Computed values

| Compound | Case | Method | Shortest Li-O bond length (center to ligand) [Å] | Longest Li-O bond length, centre to ligand [Å] | q(Li) of the central atom, IAO [e] | q_Bader(Li), central atom [e] |
|---|---|---|---|---|---|---|
| gaseous Li(mmp) | mmp: 1-methoxy-2-methyl-2-propoxo | PBE0-D3(BJ) | 1.695 | 1.906 | 0.88 | 0.91 |